First-principles data

r2SCAN+D3(BJ)-ATM gives RhNaTe2 (R-3m) an effective mass of electrons of 0.40 m_e.
DFT-r2SCAN gives HgCd2ZnS3Se (Pm) an effective mass of electrons of 0.11 m_e.
DFT-r2SCAN predicts that TaCs2SCl5 (I4mm) (remark: doubtful) has an effective mass of electrons of 2.00 m_e.
HLE17 predicts that ZnBeS2 (Cm) has an effective mass of electrons of 0.33 m_e.
DFT-r2SCAN predicts that Ca2SrTi2O7 (I4/mmm) has an effective mass of electrons of 0.63 m_e.
DFT-r2SCAN gives Sn2BaRb2Te4 (C2/m) an effective mass of electrons of 0.26 m_e.
DFT-PBEsol predicts that PtSnS4 (Imma) has an effective mass of electrons of 0.44 m_e.
DFT-PBEsol predicts that In2RbCsBr6 (Cm) has an effective mass of electrons of 1.11 m_e.
r2SCAN+D3(BJ)-ATM gives SrBaC4 (P-1) an effective mass of electrons of 0.53 m_e.
r2SCAN+D3(BJ)-ATM predicts that wurtzite-kesterite SnZnAg2S4 has an effective mass of electrons of 0.16 m_e.
DFT (LDA) predicts that Zn4Cd2Se4STe (P1) has an effective mass of electrons of 0.08 m_e.
DFT-r2SCAN predicts that CaZn3SSe3 (P3m1) has an effective mass of electrons of 0.17 m_e.
DFT-HSE06 predicts that CuMgF4 (P2_1/c) (remark: doubtful) has an effective mass of electrons of 7.69 m_e.
DFT-PBEsol predicts that Ti2ZrCaO7 (C2) (remark: doubtful) has an effective mass of electrons of 2.53 m_e.
DFT-HSE06 predicts that Cs2Mg2SbBi (P4mm) has an effective mass of electrons of 0.27 m_e.
DFT-PBEsol gives Li2Mg2AlGaO6 (C2) an effective mass of electrons of 0.38 m_e.
DFT-r2SCAN predicts that YNa2SbTe4 (P2/m) (remark: doubtful) has an effective mass of electrons of 0.21 m_e.
DFT (LDA) gives CuCs5Sb2 (R-3m) an effective mass of electrons of 0.19 m_e.
SCAN predicts that Ba4N2BrI (R-3m) has an effective mass of electrons of 0.56 m_e.
DFT-r2SCAN predicts that Zn2PbCs2S4 (C2/m) has an effective mass of electrons of 0.50 m_e.
DFT-r2SCAN predicts that ZrCd2O4 (Imma) has an effective mass of electrons of 0.33 m_e.
DFT-r2SCAN predicts that BiBa2K2Sb (P-4m2) (superlattice, 1/1 stacking) has an effective mass of electrons of 0.24 m_e.
DFT (LDA) gives CdBeSSe (Pmm2) an effective mass of electrons of 0.18 m_e.
DFT-HSE06 gives Al2Cu2Te3S (C2) an effective mass of electrons of 0.22 m_e.
WC gives Cu2MgSiS2Te2 (C2) an effective mass of electrons of 0.16 m_e.
DFT-HSE06 predicts that Cd3Be2S3Te2 (R3m) has an effective mass of electrons of 0.20 m_e.
DFT-PBEsol gives SnPbSi2O8 (Cmm2) an effective mass of electrons of 0.22 m_e.
HLE17 gives CdHg2S2Se (C2) an effective mass of electrons of 0.36 m_e.
DFT-PBEsol predicts that PdAs2 (C2/c) (remark: doubtful: the gap is so narrow that the bands may be inverted) has an effective mass of electrons of 0.10 m_e.
DFT-PBEsol predicts that Mg8SeSTe6 (Pm) has an effective mass of electrons of 0.18 m_e.
r2SCAN+D4+SOC predicts that FrRbAg2TeSe (C2/m) has an effective mass of electrons of 0.09 m_e.
DFT-r2SCAN gives AlSc5N6 (P2/m) (remark: doubtful) an effective mass of electrons of 0.26 m_e.